## Rb2GdScO4 [Pc]
r2SCAN meta-GGA results
remark: the magnetic order is undecided
maximum magnetic moment on an individual atom: 6.80 Bohr magnetons
spontaneous magnetization: 0.48 T
FM stabilisation energy against the most favourable competing order: 0.0 meV per magnetic atom

## CdAs2O6 [P-31m, trigonal], neutral oxygen vacancy (V_{O})
r2SCAN meta-GGA results
change in total supercell magnetisation on introducing a vacancy: 0.00 Bohr magnetons

## Fe2Co2BAs2 [I4/m]
r2SCAN meta-GGA results
modulus of rigidity (G): 40 GPa
Young's modulus: 108 GPa

## BaCdHfTe4 [Ama2, orthorhombic]
HSE06 hybrid DFT results
calculated Eg^dir: 2.73 eV
calculated fundamental gap including spin–orbit effects: 2.58 eV

## Mg2SbN3 [C2/c, monoclinic]
r2SCAN meta-GGA results
incompressibility: 167 GPa

## Ir3Cu3Ga8 [Pm-3m, cubic]
r2SCAN meta-GGA results
calculated band-gap energy: 0.00 eV

## NaSr4SnSe4 [I-4, tetragonal], neutral selenium vacancy (V_{Se}), Se-rich conditions
r2SCAN meta-GGA results
defect formation enthalpy ΔHf: 4.92 eV

## Y8O10(O2)F2 [Cm, monoclinic]
r2SCAN meta-GGA results
calculated band-gap energy: 4.44 eV

## Zn9Ge8Ta2O30 [R-3, rhombohedral]
r2SCAN meta-GGA results
magnetic moment: 0.00 μB per atom

## SrB2C2 [I4/mcm]
HSE06 hybrid DFT results
calculated band-gap energy: 0.87 eV

## OsGe [P213]
r2SCAN meta-GGA results
average volume per atom: 14.7 Å^3/atom

## alpha-Ti (10-13) surface
r2SCAN meta-GGA results
γ_surf: 2.20 J/m^2
measured: Ti (P63/mmc): mean surface energy = 1.7 J/m²

## AgNiO2 [P1, triclinic]
r2SCAN meta-GGA results
density ρ: 6.69 g/cm³
signed distance to the hull of all other phases (positive above): 88 meV/atom
E_coh: 4.02 eV/atom
density of states at the Fermi level: 0.08 per eV per atom

## LiRh4In5 [C2/m]
r2SCAN+rVV10 results
magnetic moment: 0.00 μB per atom

## ordered CrBr1.5Cl1.5 [R3, rhombohedral]
r2SCAN+U+rVV10 results
density ρ: 3.82 g/cm³
signed distance to the hull of all other phases (positive above): 8 meV/atom

## Na2Ba3O4 [R-3m]
r2SCAN+rVV10 results
magnetic moment: 0.00 μB per atom